Cr3IrN (Pm-3m, no. 221)
functional: PET-OMat-S (machine-learned potential)
longitudinal wave velocity of the polycrystalline aggregate: 6.102 km/s
transverse sound velocity v_t of the polycrystalline aggregate: 3.481 km/s
Θ_D (elastic): 516.2 K

filled β-cristobalite-type CsTaN2
functional: PET-OMat-S (machine-learned potential)
longitudinal wave velocity of the polycrystalline aggregate: 4.743 km/s
transverse sound velocity v_t of the polycrystalline aggregate: 2.177 km/s
Θ_D (elastic): 258.8 K

ReMo3O12 (Im-3m)
functional: PBEsol
longitudinal wave velocity of the polycrystalline aggregate: 8.782 km/s
transverse sound velocity v_t of the polycrystalline aggregate: 4.875 km/s
Θ_D (elastic): 679.4 K

CsO2I (C2/c, no. 15)
functional: r²SCAN
longitudinal wave velocity of the polycrystalline aggregate: 2.515 km/s
transverse sound velocity v_t of the polycrystalline aggregate: 1.419 km/s
Θ_D (elastic): 161.8 K

AgRu7 (Fm-3m, no. 225)
functional: MACE-MPA-0 (machine-learned potential)
longitudinal wave velocity of the polycrystalline aggregate: 6.322 km/s
transverse sound velocity v_t of the polycrystalline aggregate: 3.526 km/s
Θ_D (elastic): 482.2 K

CaF2-type FeSi2
functional: PBEsol
longitudinal wave velocity of the polycrystalline aggregate: 6.934 km/s
transverse sound velocity v_t of the polycrystalline aggregate: 2.653 km/s
Θ_D (elastic): 384.1 K
lab value: FeSi2 (Cmce): Debye temperature = 630 K (0 K, calorimetric, heat capacity)

TaP (P-6m2, no. 187)
functional: PBEsol
longitudinal wave velocity of the polycrystalline aggregate: 5.892 km/s
transverse sound velocity v_t of the polycrystalline aggregate: 3.427 km/s
Θ_D (elastic): 454.1 K

CaLaIn4 (F-43m)
functional: MACE-MPA-0 (machine-learned potential)
longitudinal wave velocity of the polycrystalline aggregate: 3.189 km/s
transverse sound velocity v_t of the polycrystalline aggregate: 1.770 km/s
Θ_D (elastic): 194.0 K

Pd3Hf (Pm-3m, no. 221)
functional: PET-OMAD-S (machine-learned potential)
longitudinal wave velocity of the polycrystalline aggregate: 4.718 km/s
transverse sound velocity v_t of the polycrystalline aggregate: 2.609 km/s
Θ_D (elastic): 347.4 K

InGa3Al2N6 (C222, no. 21)
functional: PBEsol
longitudinal wave velocity of the polycrystalline aggregate: 7.520 km/s
transverse sound velocity v_t of the polycrystalline aggregate: 4.179 km/s
Θ_D (elastic): 610.8 K

PbO (Fm-3m, no. 225)
functional: LDA
longitudinal wave velocity of the polycrystalline aggregate: 3.882 km/s
transverse sound velocity v_t of the polycrystalline aggregate: 1.945 km/s
Θ_D (elastic): 253.2 K

WPd3 (Pm-3n, no. 223)
functional: PET-OMat-S (machine-learned potential)
longitudinal wave velocity of the polycrystalline aggregate: 4.633 km/s
transverse sound velocity v_t of the polycrystalline aggregate: 2.059 km/s
Θ_D (elastic): 277.9 K